Crystal  Symmetry  Method  Remark  E_f [eV atom⁻¹]
ordered Hf0.5Zr0.5N  P-3m1, #164  SCAN  doubtful: it includes the strain energy of another functional's geometry  -1.65